Within GGA-PBE, FeMn5Sn2 (Amm2, No. 38) (ε_[010] = +2%, uniaxial) is found to have a near-Fermi-level density of states (DOS, window half-width ≈ 0.2 eV) of 0.807 states/eV per atom, a degree of spin polarisation around EF of 3.66 % and a maximum local spin moment of 1.876 μB. Au2In (P63/mmc, No. 194) was studied in AM05, where its near-Fermi-level density of states (DOS, window half-width ≈ 0.2 eV) equals 0.248 states/eV per atom. PtRhTa6 (P4/mmm, No. 123) was studied in GGA-PBEsol, where its average volume per atom equals 16.8 Å³ per atom. Within GGA-PBEsol, Fe2CoPt3Ni2 (Pmmm) is found to have a near-Fermi-level density of states (DOS, window half-width ≈ 0.2 eV) of 0.607 states/eV per atom, a degree of spin polarisation around EF of -40.48 % and a maximum local spin moment of 3.026 μB. MoS2Se2W (Pm, No. 6) ((001) biaxial strain, ε∥ = -1.5%, ε⊥ = 0) was studied in PBE+D3(BJ), where its average nearest-neighbor distance ⟨dNN⟩ equals 2.434 Å, its minimum first-shell coordination distance d_min of Mo equals 2.391 Å and its longest Mo–neighbour distance in the first coordination sphere equals 2.521 Å. Within GGA-PBEsol, RuIn3 (P42/mnm) is found to have a theoretical band gap Eg of 0.18 eV. Within SevenNet-l3i5 (machine-learned potential), B4CoFeNi2 (Pm, No. 6) is found to have a Voigt–Reuss–Hill shear modulus of 84.51 GPa, a Hill-averaged Young's modulus of 229.0 GPa, a VRH Poisson's ratio of 0.355, a polycrystalline longitudinal elastic wave velocity vl of 7.253 km s⁻¹, a transverse elastic wave velocity in the polycrystal of 3.441 km s⁻¹ and a Debye temperature ΘD from the average sound velocity of 576.1 K. AlMn2V (P4/mmm, No. 123) was studied in DFT-LDA (remark: doubtful), where its theoretical band gap Eg equals 0.00 eV.